First-principles data

Si cluster model Si(SiH₃)₃-H undergoing Si-H oxidation by H₂O₂ in water, +6 explicit H2O, 1 M etchant, 1-step oxidation by ωB97M-V/C-PCM//B3LYP-D4 (remark: this method missed its lab check; the change with temperature is unreliable) => log10 of the per-bond transition state theory rate in s⁻¹ at 80 °C in 1 M etchant -11.1
Y-O bond breaking by H2O in the water-solvated YCl₂(H₂O)-OY(OH)₂(H₂O) cluster model of Y₂O₃, microsolvated by 3 additional waters, hydrolysis in pure water by r²SCAN-D4/SMD//B3LYP-D4 (remark: this method missed its lab check; the change with temperature is unreliable; the metal has fewer neighbors than in many solids, so may react far more easily than its film; the metal may hold too few waters; ωB97M-V's barriers on metals are below measured ones; forms with a further bridge, which can be much lower, were left out) => log10 of the Eyring rate constant per bond (s⁻¹) in pure water at 80 °C 5.3, log10 of the Eyring rate constant per bond (s⁻¹) in pure water at 160 °C 6.5